First-principles data

Calculations on Zn6CuRuCaSr (Cm) with DFT-PBEsol yield a computed E_gap of 0.00 eV. Calculations on CuCa2S3 (C2/m) with DFT-HSE06 yield a computed E_gap of 0.00 eV. With DFT-r2SCAN, we obtain for the (010) face of Y6CSe3S2 (C2/m) (5.8 Å film) a computed E_gap of 0.00 eV. Calculations on the (110) face of Zn5Pd4Hf (P4/mmm) (8.7 Å film) with HISS yield a computed E_gap of 0.00 eV. With DFT-HSE06, we obtain for the (100) face of BiSnAg2Au2 (I4mm) (8.3 Å film) a computed E_gap of 0.00 eV. Calculations on CoNi (R-3m) with PBEsol+DMFT yield a computed E_gap of 0.00 eV. Calculations on the (100) surface of TiTa2NbC4 (I-4m2) (11.0 Å film) with HSE12s yield a computed E_gap of 0.00 eV. Calculations on the (100) surface of Rb2SiH5F (I4mm) (11.4 Å film) with HSEsol yield a computed E_gap of 3.54 eV. With optB88-vdW, we obtain for the (110) face of Ru5V4Zr (P4/mmm) (6.3 Å film) a computed E_gap of 0.00 eV. Calculations on α-CaF2 with DD-r2SCANH yield a computed E_gap of 12.41 eV. Experiment gives it a band gap of 12.5 eV. Calculations on the (110) surface of Hf3ZrCo2 (Pmc21) (3.8 Å film) with HISS yield a computed E_gap of 0.00 eV. With HSE06@PBE, we obtain for α-Ga2O3 a computed E_gap of 4.42 eV. Experiment gives it a band gap of 5.1 eV (α, corundum). With DFT-HSE06, we obtain for Au2NiSb6 (P-31m) a computed E_gap of 0.00 eV. Calculations on the (11-20) face of ZnCdMgSe3 (P3m1) (8.3 Å film) with HISS yield a computed E_gap of 3.22 eV. Calculations on double perovskite WMgCa2O6 with HISS+SOC yield a computed E_gap of 5.60 eV. With DFT-r2SCAN, we obtain for the (100) face of NiCo2Ta (I-4m2) (9.0 Å film) a computed E_gap of 0.00 eV. Calculations on AgGaSe2 (P-4m2) with evGW@r2SCAN yield a computed E_gap of 0.86 eV. As measured, AgGaSe2 (chalcopyrite, I-42d) has a band gap of 1.83 eV (300 K). Calculations on B3PN2 (Cmcm) with r2SCANh yield a computed E_gap of 1.60 eV. Calculations on Rb2TeO2F4 (I4/m) with r2SCAN+D4 yield a computed E_gap of 4.10 eV. Calculations on the (101) face of Pt3Rh2 (I4/mmm) (8.1 Å film) with vdW-DF2 yield a computed E_gap of 0.00 eV. Calculations on Ti3V2Mo (Cmmm) with DFT-r2SCAN (remark: not the ground state; doubtful) yield a computed E_gap of 0.00 eV. With DFT-HSE06, we obtain for a (11-20)-oriented slab of ZnKP (about 10 Å thick (on the ordered crystal's own axes), with Rb for the outermost K) a computed E_gap of 1.80 eV. With DFT-PBEsol, we obtain for Ba2La4Sb3O2 (I4/mmm) a computed E_gap of 0.00 eV. Calculations on the (010) face of Al2MoTi (Imm2) (6.3 Å film) with DFT-HSE06 yield a computed E_gap of 0.00 eV.